1. NdOs2GeC [Cmcm]: DFT (r2SCAN) volume 16.3 Å^3/atom
2. thallium indium disulfide-III(10-10) surface: r2SCAN+rVV10 surface energy γ 0.49 J/m^2
3. CaBaSb4 [Pm]: r2SCAN+rVV10 magnetic moment 0.00 μB per atom
4. Th4C2O [C2/m]: DFT (r2SCAN) (remark: the magnetic order is undecided) magnetic moment 0.00 μB per atom
5. Cu [Fm-3m]: r2SCAN+D4 shear modulus 60 GPa, modulus of elasticity 162 GPa [experiment: shear modulus = 45 GPa (291 K), Young's modulus = 117 GPa (bulk material)]
6. GaCo3Fe2 [P-3m1]: DFT (r2SCAN) elongation of the equilibrium morphology 1, flatness of the minimum-surface-energy crystal shape 1.01, weighted surface energy of the Wulff shape 2.51 J/m^2, formation energy ΔEf for a 5 nm crystallite -0.026 eV atom⁻¹, Wulff shape sphericity Ψ 0.96
7. Hf2MgO5 [Cmcm]: hybrid DFT (HSE06) computed VBM–CBM gap 6.45 eV
8. RuIn8Sc7F48 [R-3]: hybrid DFT (HSE06) computed VBM–CBM gap 2.91 eV